Simulation summary

Task: estimate the r2SCAN result for NbVNaO₄ in C2, No. 5.
Answer: largest spin moment on one atom 2.520 μB

Q: What does LDA give for Mn3S2Se in I-4m2 (spins ferromagnetic)?
A: The largest spin moment on one atom is 3.977 μB.

Q: What does PBE+U give for MnTlGeO₄ in Pnma, No. 62?
A: The largest spin moment on one atom is 4.630 μB.

Q: What does PBE+U give for Ni₂Mn₅BiO₁₂ in Cm, No. 8?
A: The largest spin moment on one atom is 3.950 μB.

Q: What does PBE+U give for CrWBa₂O₆ in I4/mmm, No. 139?
A: The largest spin moment on one atom is 3.670 μB.

Task: estimate the LDA result for MnTi2PbO6 in R3.
Answer: largest spin moment on one atom 4.457 μB

Q: What does PBE give for Fe8Ni15C6 in Fm-3m?
A: The largest spin moment on one atom is 1.860 μB.

Q: What does rev-vdW-DF2 give for FeAuOS in R3m, No. 160 (biaxial ε∥ = +2.4%, (0001) plane)?
A: The largest spin moment on one atom is 1.739 μB, the energy relative to the unstrained cell is 10.83 meV/atom and the mean in-plane stress, positive in tension is 4.797 GPa.

Task: estimate the HSE06 result for Cr₂SbTe in P6̄m2, No. 187 (biaxial ε∥ = -1.2%, (0001) plane).
Answer: largest spin moment on one atom 3.750 μB

Task: estimate the r2SCAN result for Cr₂Ni₂SrO₈ in P1, No. 1.
Answer: largest spin moment on one atom 1.630 μB

Q: What does PBE give for NaLaRu2O6 in I-42m (+1.6% biaxial strain in the (001) plane, other dimensions held)?
A: The largest spin moment on one atom is 1.078 μB, the energy relative to the unstrained cell is 6.386 meV/atom and the mean in-plane stress, positive in tension is 5.432 GPa.

Task: estimate the PBEsol+U result for MnGa2S4 in I-4.
Answer: largest spin moment on one atom 4.466 μB

Q: What does HSE06 give for a two-dimensional crystal of MnOBr?
A: The largest spin moment on one atom is 3.961 μB.

Q: What does LDA give for Co₆Fe₅Ti in P2/m, No. 10 (+1.5% [001]/[010] shear strain)?
A: The largest spin moment on one atom is 2.580 μB, the energy relative to the unstrained cell is 0.941 meV/atom and the shear stress is 1.897 GPa.

Task: estimate the PBE result for MnTiCaSrO₆ in Pmmm, No. 47.
Answer: largest spin moment on one atom 2.585 μB

Q: What does PBE give for Ba2AlVS6 in P4/mmm (remark: doubtful)?
A: The largest spin moment on one atom is 0.447 μB.